DFT results

O interstitial at the SiO2/Si0.75Ge0.25(001) interface (Si0.75Ge0.25 strained to Si), 1.8 Å into the Si0.75Ge0.25 from interface 1, bonded to 2 Si at charge 0, bonded to 2 Si at charge -2 by HISS (remark: one site in one model; one charge is only metastable; the defect moves or rebonds away from this site; its depth differs with its charge; the same calculation in HSE06 missed its lab check) → trap energy ET − EV for the 0/-2 transition, with respect to the Si0.75Ge0.25 valence band 2.86 eV